Compound; Symmetry; Method; C44 [GPa]; C55 [GPa]; C66 [GPa]; C15 [GPa]; C25 [GPa]; C35 [GPa]
La₄B₂N₅; C2/m; r²SCAN; 61.2; 93.6; 61.8; -0.8; -7.7; 19.5